{"formula": "Ag2NCl3", "sg": "No. 12", "xc": "r2SCAN+rVV10", "mean Bader atomic volume of silver [Å3]": 17.6, "mean Bader atomic volume of nitrogen [Å3]": 15.8, "mean Bader atomic volume of chlorine [Å3]": 27.7}
{"formula": "Zr5Fe4Ir", "sg": "P4/mmm", "xc": "r2SCAN", "mean Bader atomic volume of zirconium [Å3]": 14.4, "mean Bader atomic volume of iridium [Å3]": 23.2, "mean Bader atomic volume of iron [Å3]": 18.5}
{"formula": "Ni2Sc6Si", "sg": "No. 71", "xc": "r2SCAN", "mean Bader atomic volume of scandium [Å3]": 14.8, "mean Bader atomic volume of nickel [Å3]": 25.0, "mean Bader atomic volume of silicon [Å3]": 34.9}
{"formula": "Li4P2O8·4H2O", "sg": "No. 14", "xc": "r2SCAN", "mean Bader atomic volume of lithium [Å3]": 3.1, "mean Bader atomic volume of hydrogen [Å3]": 2.0, "mean Bader atomic volume of phosphorus [Å3]": 2.9, "mean Bader atomic volume of oxygen [Å3]": 17.1}
{"formula": "TiPd2Au", "sg": "P4/mmm", "xc": "r2SCAN", "mean Bader atomic volume of titanium [Å3]": 9.7, "mean Bader atomic volume of palladium [Å3]": 17.5, "mean Bader atomic volume of gold [Å3]": 18.5}
{"formula": "Sc2SbP", "sg": "R-3m", "xc": "r2SCAN", "mean Bader atomic volume of scandium [Å3]": 11.4, "mean Bader atomic volume of antimony [Å3]": 35.6, "mean Bader atomic volume of phosphorus [Å3]": 29.1}
{"formula": "Fe6VGe", "sg": "No. 123", "xc": "r2SCAN", "mean Bader atomic volume of vanadium [Å3]": 10.0, "mean Bader atomic volume of iron [Å3]": 11.9, "mean Bader atomic volume of germanium [Å3]": 14.7}
{"formula": "GaCoMg", "sg": "No. 74", "xc": "r2SCAN", "mean Bader atomic volume of magnesium [Å3]": 5.9, "mean Bader atomic volume of cobalt [Å3]": 18.3, "mean Bader atomic volume of gallium [Å3]": 19.7}
{"formula": "ordered CaAu2In0.5Ga1.5", "sg": "No. 115", "xc": "r2SCAN", "mean Bader atomic volume of calcium [Å3]": 14.8, "mean Bader atomic volume of gold [Å3]": 27.4, "mean Bader atomic volume of indium [Å3]": 20.8, "mean Bader atomic volume of gallium [Å3]": 17.0}
{"formula": "Be4B6O12Se", "sg": "No. 217", "xc": "r2SCAN", "mean Bader atomic volume of beryllium [Å3]": 1.6, "mean Bader atomic volume of boron [Å3]": 1.1, "mean Bader atomic volume of oxygen [Å3]": 11.8, "mean Bader atomic volume of selenium [Å3]": 32.4}
{"formula": "ordered Sr0.75Ca0.25", "sg": "No. 123", "xc": "r2SCAN", "mean Bader atomic volume of strontium [Å3]": 48.1, "mean Bader atomic volume of calcium [Å3]": 68.3}
{"formula": "Y3C4", "sg": "No. 128", "xc": "r2SCAN", "mean Bader atomic volume of yttrium [Å3]": 14.4, "mean Bader atomic volume of carbon [Å3]": 15.6}
{"formula": "VYCsCl6", "sg": "No. 149", "xc": "r2SCAN+U+rVV10", "mean Bader atomic volume of cesium [Å3]": 38.7, "mean Bader atomic volume of yttrium [Å3]": 13.9, "mean Bader atomic volume of vanadium [Å3]": 11.4, "mean Bader atomic volume of chlorine [Å3]": 33.0}
{"formula": "Ga4Pt3IrSr2", "sg": "No. 115", "xc": "r2SCAN", "mean Bader atomic volume of strontium [Å3]": 17.5, "mean Bader atomic volume of iridium [Å3]": 23.4, "mean Bader atomic volume of platinum [Å3]": 25.9, "mean Bader atomic volume of gallium [Å3]": 14.6}
{"formula": "KTa2Te4", "sg": "C2/m", "xc": "r2SCAN+rVV10", "mean Bader atomic volume of potassium [Å3]": 23.1, "mean Bader atomic volume of tantalum [Å3]": 16.0, "mean Bader atomic volume of tellurium [Å3]": 37.7}
{"formula": "tribarium diantimonide", "sg": "No. 122", "xc": "r2SCAN+rVV10", "mean Bader atomic volume of barium [Å3]": 32.8, "mean Bader atomic volume of antimony [Å3]": 58.2}